formula  symmetry  case  method  remark  result
(11-20) hexagonal SrAuAs surface  No. 187  film thickness 8.8 Å  r2SCAN  doubtful: the gap is so narrow that the bands may be crossed or inverted  computed electronic band gap 0.1 eV
Ru2CuAl3  P4/mmm  -  PBEsol+DMFT  -  maximum PM-phase persistent d-shell moment 0.043 Bohr magnetons; largest instantaneous d-shell moment m_inst 1.355 Bohr magnetons; mass enhancement m*/m 1.082
triclinic Mn3Al2Si3  No. 2  phosphorus on the silicon site (next to 1 Al and 6 Mn), substituted fraction x = 1/12  r2SCAN  doubtful  cell length a 4.629 Å; unit cell dimension b 6.401 Å; unit-cell edge length c 7.551 Å; average distance from the dopant site to its 7 nearest neighbors 2.358 Å; per-atom volume change ΔV/V0 0.501 %
ZrWAg  P4/nmm  -  PET-OMat-S (machine-learned potential)  -  volume per atom 19 A^3/atom
Ag5SF4  I4/m  (110) surface, 11.0 Å film  PBEsol  -  γ_surf 0.4 J/m2
(100) tetragonal Ir3Ni surface  No. 139  film thickness 7.5 Å  optPBE-vdW  doubtful: it includes the strain energy of another functional's geometry  γ_surf 2.8 J/m2
cubic ZrNbCo4  No. 216  scandium on the zirconium site, substituted fraction x = 1/4  PBEsol+DMFT  -  maximum PM-phase persistent d-shell moment 0.288 Bohr magnetons; largest instantaneous d-shell moment m_inst 1.782 Bohr magnetons
triclinic Mg3CdTi4N8  No. 1  -  HSE06  -  volume per atom 13 A^3/atom
monoclinic NaH3N2C2O3  No. 11  arsenic on the oxygen site (site 1 of 3), substituted fraction x = 1/12  PBEsol  -  computed energy gap between occupied and unoccupied states 0.421 eV
Zr3Ni  Cmcm  -  SevenNet-0 (machine-learned potential)  without LO-TO splitting  maximum zone-center phonon frequency (no LO-TO splitting) 175 1/cm
SnGe3Si3C  Pm  -  PBEsol  -  E_mix (ref. Ge4Si3C and Sn4Si3C, both R3m) -19.67 meV/atom
tetragonal V4GaGe  No. 123  -  PBEsol  -  elastic constant C33 308.8 GPa; elastic constant C44 109.8 GPa; ν_VRH 0.289; longitudinal wave speed cL in a polycrystal 6.507 km s⁻¹; transverse acoustic velocity vT in polycrystalline form 3.547 km s⁻¹; θD from elastic constants 496.6 K
Rb2Pd3S4  Fddd  (010) surface, 10.7 Å film  PBEsol  -  vacuum work function 4.2 eV
trigonal Ca3LaZn8  No. 143  neutral zinc vacancy (site 3 of 4), 36-atom host supercell, chemical potentials taken from the elemental phases  HSE06  doubtful: it includes the strain energy of another functional's geometry  formation enthalpy 1.0 eV
(001) monoclinic Pb2SO4F2 surface  No. 15  film thickness 12.3 Å  HSE06  -  γ_surf 0.2 J/m2
Hf3IrAl3Si2  P-62m  -  PET-OMat-S (machine-learned potential)  -  bulk modulus B0 143 GPa
(100) tetragonal Ir3Pt surface  No. 139  film thickness 7.7 Å  PBEsol  -  computed electronic band gap 0.0 eV
tetragonal CaZnSi2N4  No. 82  -  PBEsol  -  relative permittivity εr (electronic contribution, averaged over directions) 5.385; n∞ (orientational average) 2.321; birefringence Δn (ne − no) -0.048
tetragonal AlZrTaO6  No. 102  -  r2SCAN  -  computed electronic band gap 3.3 eV
trigonal GeSiC  No. 164  -  r2SCAN  -  cell length a 3.420 Å; unit-cell edge length c 8.752 Å
triclinic Mg4ZnSTe2Se2  No. 1  -  HSE06  -  volume per atom 27 A^3/atom
hexagonal SrZnGa  No. 194  -  HSE06  doubtful: it includes the strain energy of another functional's geometry  formation energy per atom -0.3 eV per atom
(100) monoclinic Pt2Ag surface  No. 11  film thickness 8.1 Å  LDA  -  computed electronic band gap 0.0 eV
orthorhombic Sc4IrAl3  No. 47  neutral scandium on the aluminum site (next to 6 Al and 8 Sc), 32-atom host supercell, chemical potentials taken from the elemental phases  PET-MAD-S 1.6 (machine-learned potential)  -  formation enthalpy 1.3 eV